With r²SCAN, we obtain for scandium carbodiimide in #12 a high-frequency dielectric constant of 4.41.

With r2SCAN+rVV10, we obtain for Tl₄HgI₂Cl₄ in #128 a total magnetic moment per atom of 0.00 μB/atom.

With r2SCAN, from the Fermi surface, we obtain for Sc₇Zr₃Si₆ in #189 an average Drude plasma frequency of 1.28 eV.

Calculations on Zr3TiO8 in Pc with r²SCAN yield an E_form of -3.62 eV/atom.

Calculations on InI₂Cl in #139 with r2SCAN+rVV10 yield an E_form of -0.73 eV/atom.

With HSE, we obtain for TlCdF3 in Pm-3m a calculated minimum direct band gap of 5.52 eV.

With r2SCAN+rVV10, we obtain for Li₂ZrP₂ in #164 an E_form of -1.08 eV/atom.

Calculations on Cs2AsF5 in I4mm with r²SCAN yield an E_form of -2.67 eV/atom.